First-principles data

V_O–N complex near the a-HfO₂/a-In₂O₃ interface, 1.0 Å into the amorphous HfO2 from interface 1 | r2SCAN (remark: one site in one model; a metastable level in HSE06; includes a wider rearrangement of the stack; the same calculation in HSE06 missed its lab check) | (+4/+3) charge transition level above the a-In₂O₃ VBM 1.11 eV | (+3/+2) charge transition level above the a-In₂O₃ VBM 0.91 eV